[PBEsol] As8Ge5Zr (No. 82): electronic density of states near the Fermi level (within about 0.4 eV) = 0.353 states/eV per atom
[vdW-DF-C09] ordered SnS1.2Te0.8 (No. 156): electronic density of states near the Fermi level (within about 0.4 eV) = 0.302 states/eV per atom